Ag6PdF12 (space group R-3); DFT-r2SCAN; net magnetization: 0.11 μ_B/atom
Ti6MoCo5 (space group Immm); DFT-r2SCAN; net magnetization: 0.25 μ_B/atom
Y2FeIr4B4 (space group Fmmm); DFT-r2SCAN; net magnetization: 0.00 μ_B/atom
RuPd2Pt8 (space group C2/m); DFT-r2SCAN; net magnetization: 0.46 μ_B/atom